Simulation summary

When a neutral F monovacancy (V$_{\mathrm{F}}$) (7-fold site) in CaHfO$_2$F$_2$ (#160) (vs. pure elements, 24 atoms/cell) is calculated with SevenNet-0 (machine-learned potential), the formation energy E$_f$ is 5.98 eV. When a neutral B-on-As antisite (B$_{\mathrm{As}}$) (site 3 of 4) in GaB$_5$As$_6$ (#25) (vs. pure elements, 24 atoms/cell) is calculated with r²SCAN+D3(BJ) (remark: doubtful: it includes the strain energy of another functional's geometry), the formation energy E$_f$ is 2.91 eV. When a neutral O monovacancy (V$_{\mathrm{O}}$) in magnesite (magnesium carbonate) (vs. pure elements, 40 atoms/cell) is calculated with MACE-MPA-0 (machine-learned potential), the formation energy E$_f$ is 5.79 eV. We ran DFT (PBEsol) on a neutral Nb interstitial (Nb$_{\mathrm{i}}$) in TaNbO$_5$ (#6) (+1% biaxial strain in the (001) plane of the ordered structure, 28-atom supercell, referenced to the pure elements) and found that its formation energy E$_f$ is 1.37 eV.